{"compound": "Cr3Si-type Nb3Al", "system": "Pd-on-Al substitution (Pd_Al), 1/16 substitution", "method": "DFT-PBEsol", "near-Fermi-level density of states (DOS, window half-width ≈ 0.4 eV) [states/eV per atom]": 1.200}
{"compound": "Sr-Cd-Zn-Ag compound SrCd6ZnAg3", "space_group": "Amm2", "method": "DFT-PBEsol", "near-Fermi-level density of states (DOS, window half-width ≈ 0.4 eV) [states/eV per atom]": 0.397, "maximum zone-centre phonon frequency ω_max of the modelled cell [1/cm]": 157.8, "E_mix (ref. SrCd6Zn4 and SrCd6Ag4, both P-6m2) [meV atom⁻¹]": 0.994}
{"compound": "Ca-Y-Ni compound CaY3Ni8", "space_group": "Cm", "system": "Zn-on-Ni substitution (Zn_Ni) (site 3 of 4), 1/24 substitution", "method": "vdW-DF3-opt2", "near-Fermi-level density of states (DOS, window half-width ≈ 0.4 eV) [states/eV per atom]": 0.719}
{"compound": "aluminum boride AlB2", "space_group": "P6/mmm", "system": "Ti-on-Al substitution (Ti_Al), 1/24 substitution", "method": "DFT-r2SCAN", "near-Fermi-level density of states (DOS, window half-width ≈ 0.4 eV) [states/eV per atom]": 0.114}
{"compound": "Cu3Au-type VIr3", "system": "Co-on-Ir substitution (Co_Ir), 1/24 substitution", "method": "DFT-HSE06", "near-Fermi-level density of states (DOS, window half-width ≈ 0.4 eV) [states/eV per atom]": 0.355}
{"compound": "Ba8ZnGa2", "space_group": "C2/m", "method": "DFT-HSE06", "near-Fermi-level density of states (DOS, window half-width ≈ 0.4 eV) [states/eV per atom]": 0.823}
{"compound": "calcium yttrium palladium germanide CaYPd5Ge2", "space_group": "P4/mmm", "system": "neutral H in an interstitial position (H_i), 36 atoms/cell", "method": "DFT-HSE06", "near-Fermi-level density of states (DOS, window half-width ≈ 0.4 eV) [states/eV per atom]": 0.359}
{"compound": "copper rhodium selenide Cu2RhSe4", "space_group": "P2/m", "method": "DFT-PBEsol", "near-Fermi-level density of states (DOS, window half-width ≈ 0.4 eV) [states/eV per atom]": 0.387}